Simulation summary

[rev-vdW-DF2] the reaction Ti(NH2)F3* → TiF3* + NH2* on N/Ti-terminated TiN(100) (remark: this method missed its lab check): intrinsic activation energy of the surface step, from the adsorbed reactant = 1.91 eV
[PBEsol on r²SCAN+rVV10 geometries] 4-formula-unit SrTiO3 perovskite supercell with 3 Ba substituted for Sr, lowest arrangement found, (111) film at 0% biaxial strain, space group Pm, pseudocubic axes a ≤ b ≤ c (remark: not checked against measurements; for one orientation of the dopants): site-averaged aa component of the Ba Born effective charge tensor = 2.76 e, mean Ba BEC along b = 2.79 e, average Born effective charge of Ba along the c axis = 2.79 e, site-averaged aa component of the Sr Born effective charge tensor = 2.60 e, mean Sr BEC along b = 2.60 e, average Born effective charge of Sr along the c axis = 2.60 e
[r²SCAN on HSE06 geometries] hafnium zirconate (HfZrO4) (Pc, no. 7), interstitial nitrogen atom, polar orthorhombic phase, Hf and Zr in alternate (001) planes, charge -2, spin 1/2, about C1 symmetry, nucleus: O with 1 N at 2.05 Å, 3 Zr at 2.12 to 2.75 Å and 1 Hf at 2.14 Å, part of the defect, 2.05 Å from the atom with the most spin (remark: this charge is never the stable one): site spin magnetisation (Voronoi-cell integration) = 0.205 electrons
[ωB97M-V//r²SCAN+rVV10] amorphous HfO2 film surface with an areal OH density of 6.7/nm², reaction O-H* + Hf(NEtMe)4 → O-Hf(NEtMe)3* + HNEtMe (Hf(NEtMe)4 = tetrakis(ethylmethylamido)hafnium) at a full inhibitor layer of butanethiol (bound by BuSH + OH* → C4H9S* + H2O; 3.3 per nm²), 1.19 nm² surface unit cell (remark: not checked against measurements; a surface atom is drawn up, over an unknown barrier; one patch of a glass that a learned potential made): ΔE_rxn (separated reactants → adsorbed products) = -0.65 eV
[ωB97M-V/SMD//B3LYP-D4 with no outer waters] dication [Ga(CHO2)(H2O)5]²⁺ in water, octahedral, singlet, ligand bound by 1 carboxyl O; ligand, in any protonation state: formate: Wiberg bond index between Ga and the carboxyl O of the ligand = 0.49, smallest Wiberg bond order among the Ga–OH2 bonds = 0.38, greatest Ga–O_w Wiberg index among the water ligands = 0.42
[rev-vdW-DF2 on r²SCAN+rVV10 geometries] amorphous SiO2, reaction Si-O + NH3 → Si-NH2 + H-O of one molecule with one Si-O bond, at one 1.63 Å bond picked as typical, with the attacked Si bonded to 4 O, and the leaving O to 2 Si at an angle of 126° to the bond (remark: barely checked against measurements; a learned potential made the glass; probably about 0.2 eV too low, to judge by coupled cluster on molecules): energy of the transition state with respect to the separated reactants (free molecule and glass) = 1.55 eV
[B2GP-PLYP-D3(BJ)//ωB97X-D3(BJ)] the gas-phase dissociative ionization e⁻ + SiH3(NEt2) → SiH3⁺ + NEt2 + 2 e⁻ (remark: not checked against measurements): thermodynamic threshold energy at 0 K = 11.76 eV
[r²SCAN+rVV10] a-Si3N4 with 4.3 NH2/nm² and 4.3 NH/nm², reaction C4H7O2* + H* → nPrCOOH at a full inhibitor layer of butanoic acid (bound by nPrCOOH + NH2* → C4H7O2* + NH3; 4.3 per nm²), 1.16 nm² surface unit cell (remark: this method missed its lab check on layers' densities and losses; its edge-sharing tetrahedra may be unusually reactive; one patch of a glass that a learned potential made; the slab has a lower form): reaction energy ΔE, products in the adsorbed state = 2.59 eV, reaction energy with products at infinite separation = 4.39 eV, energy of desorption of the volatile product = 1.80 eV
[rev-vdW-DF2 + harmonic transition-state theory] O diffusion away from the bulk at the Al-terminated Al3Ti(110) surface, 1.4 O atoms/nm², from the most stable subsurface site within 2.15 Å of the surface to the most stable surface site (remark: not checked against measurements): log₁₀ k (T = 200 °C, k in s⁻¹) = 9.3, log₁₀ k (T = 300 °C, k in s⁻¹) = 9.9, log₁₀ k (T = 400 °C, k in s⁻¹) = 10.3
[DFT-r2SCAN] wurtzite AlN with 16.7% Dy on the cation sublattice, σ = 0, Al40Dy8N48 SQS (one configuration), homogeneous P reversal, wurtzite → h-BN-like → inverted wurtzite (remark: the same calculation in r2SCAN+rVV10 missed its lab check; real films switch at far lower fields): intrinsic coercive field from the maximum slope of the switching path, forward = 29.7 MV/cm, intrinsic coercive field for backward switching, from the steepest slope of the energy path = 29.0 MV/cm
[optB88-vdW on rev-vdW-DF2 geometries] Si(100)-(2×1), with one H on each dimer atom, ordered monolayer of the alkene C6H12 (Si-H* + R-CH=CH2 → Si-CH2CH2R*, R = butyl), 3.38 molecules per nm², 2 per cell (remark: not checked against measurements): grafting energy per molecule from the vapour onto the ungrafted surface (favourable when negative) = -1.84 eV
[a collision-limit estimate on r²SCAN-D4//PBE0-D3(BJ)] gas-phase reaction TeH(OH) → TeH + OH (remark: not checked against measurements; spin-orbit coupling is treated only roughly): upper-limit estimate of log10(k_∞ / s⁻¹) at T = 200 °C = -10.1, upper-limit estimate of log10(k_∞ / s⁻¹) at T = 300 °C = -5.5, upper-limit estimate of log10(k_∞ / s⁻¹) at T = 400 °C = -2.3
[optB88-vdW//rev-vdW-DF2] the reaction CH3* → CH2* + H* on Mo(110) precovered with 7.1 CH3 per nm², 1.12 nm² cell (remark: not checked against measurements; the layer rearranges into a higher form than its reference, and a lower one may exist): reaction energy relative to isolated adsorbed species, without coadsorbate interactions = -0.27 eV
[PBEsol + defect scattering theory] elemental tantalum (Ta) (Im-3m, no. 229), rhenium at a substitutional site: residual resistivity per atomic percent in the dilute limit = 1.19 μΩ cm per at.%
[DD-r²SCAN] zinc-blende SiGe (F-43m), interstitial Cu, an ordered alloy, in its lowest form at each charge (remark: not checked against measurements): defect relaxation volume in charge state +1 at E_F = E_VBM = 7.3 Å^3, relaxation volume for q = +1, E_F at the CBM = 4.6 Å^3, gradient of formation energy against tensile biaxial strain, (001) plane, charge +1, p-type limit (E_F at VBM) = -51 meV/%, strain coefficient of the formation energy for uniaxial stress along [110], tension positive, charge state q = +1, E_F = VBM = -25 meV/%
[scalar-relativistic Hartree-Fock] isolated system of one neutral carbon atom and one neutral nickel atom, lowest electronic state found, head-on collision, vs. center-of-mass energy (remark: not checked against measurements): minimum internuclear distance at a collision energy of 10 eV = 1.161 Å, minimum internuclear distance at a collision energy of 30 eV = 0.913 Å, minimum internuclear distance at a collision energy of 100 eV = 0.695 Å, minimum internuclear distance at a collision energy of 300 eV = 0.525 Å, minimum internuclear distance at a collision energy of 1000 eV = 0.3421 Å, minimum internuclear distance at a collision energy of 3000 eV = 0.2119 Å
[a mean-field microkinetic model on r²SCAN+rVV10//rev-vdW-DF2 (worse than guessing on published processes)] thermal ALD of iridium on Ir(111) with IrH(PF3)4 as the precursor, followed by O3 and then H2, doses: 10 Pa for 2 s then 100 Pa for 10 s then 100 Pa for 10 s, with 5 s purges (remark: this model missed its lab check; saturation is unsure, as dense layers rebuild the surface; unlimited, CVD-like growth from an endless supply of gas): net Ir GPC at 300 °C = 0.56 atoms/nm²
[DFT-r2SCAN] Ca-doped polar orthorhombic Hf0.5Zr0.5O2 (Pca2₁) with Ca on 6.25% of cation sites and charge-compensating vacancies on 3.12% of O sites, single-domain (001) epitaxial film at -2% in-plane biaxial strain, single Hf15Zr15Ca2O62 SQS, 1 ∥ long axis, 3 ∥ polarization defined relative to the fluorite phase (remark: not checked against measurements): piezoelectric tensor component e33 = -0.45 C/m2, piezoelectric tensor component e31 = -0.19 C/m2, piezoelectric tensor component e32 = -1.64 C/m2, piezoelectric tensor component e15 = 0.05 C/m2, piezoelectric tensor component e24 = 0.71 C/m2
[DFT-r2SCAN] the Al adatom on Al-terminated CsCl-type RhAl(111), ideal cut, lowest-energy termination (remark: this method missed its lab check on pure metals' adatoms; this ideal face wouldn't be stable in equilibrium): migration barrier = 1.03 eV
[DFT-r2SCAN] gold dialuminide (AuAl2) (Fm-3m, no. 225), O bound to the Au vacancy, O neighboring 3 Al, incl. Au vacancy formation, μ_O from H2O with H2 as product, μ_Au from pure Au (remark: not checked against measurements): solution energy E_sol excluding zero-point energy = 1.70 eV, dissolution energy including zero-point vibrational energy = 1.47 eV
[PBEsol (partly with r²SCAN force constants) + T-matrix and Boltzmann transport] wurtzite zinc monoxide (P6_3mc, no. 186), substitutional arsenic on the zinc site, defects of charge +3 at 1×10²⁰ cm⁻³, no scattering by free electrons or holes, mean over crystal directions (remark: the same calculation in r2SCAN missed its lab check on dopants that give free carriers; the defect's scattering is probably a little low): κ_L (300 K, boundary MFP 20 nm) = 7.10 W m-1 K-1, κ_L (300 K, boundary MFP 100 nm) = 11.6 W m-1 K-1, κ_L (300 K, boundary MFP 1000 nm) = 18.1 W m-1 K-1
[B2GP-PLYP-D3(BJ)//ωB97X-D3(BJ)] dissociative electron capture by gaseous PH2(NH2) to give PH(NH2) + H⁻ (remark: not checked against measurements; a structure keeps a stray imaginary mode): thermodynamic threshold energy at 0 K = 2.57 eV
[ωB97M-V//r²SCAN+rVV10] (100) facet of δ-ZnCl2, reaction Zn* + 2 Cl* + NMe3(g) → Zn vacancy + ZnCl2(NMe3)(g) at a top Zn atom (originally bonded to 4 Cl), surface unit cell of 1.82 nm² (remark: not checked against measurements): overall reaction energy, normalised to the number of atoms removed = 1.40 eV
[LAK ΔSCF on r²SCAN geometries] In-Ga-Zn oxide (amorphous, 5:1:3 metal atomic ratio), Ga atom (neighbours O at 1.93, 1.93, 1.99 and 2.03 Å; H at 1.66 Å; nearest metal Zn at 3.12 Å; 1.66 Å from the defect) at an O vacancy holding two H (charge 0; as two H on metals; the missing O was bonded to 3 In and 1 Ga; nearest metals Ga at 1.9 Å, In at 2.3 Å, In at 2.3 Å, In at 2.4 Å and In at 3.5 Å) (remark: not checked against measurements; a learned potential made the glass): XPS chemical shift ΔE_b of the Ga 2p level relative to its mean in the defect-free film = 0.16 eV